crystal	space group	method	real dielectric function ε1(633 nm)	imaginary part of the dielectric function at 633 nm
Cu2Mo3Se4	P-1	r2SCAN	19	6.7